Compound & Symmetry & System & Theory & Formation energy from the elements [eV atom⁻¹] & observed \\
\hline
rocksalt niobium carbide & Fm-3m & - & DFT-r2SCAN & -0.64 & formation enthalpy -140.4 kJ/mol (298 K) \\
Ba0.492Ca0.508O & Fm-3m & random alloy & DFT-r2SCAN & -2.89 & - \\
GaRuO4 & P21/c & - & DFT-r2SCAN & -1.47 & - \\
trivanadium pentoxide & P-1 & - & r2SCAN+U & -2.52 & V3O5 (P2/c): formation enthalpy -1933 kJ/mol (298 K) \\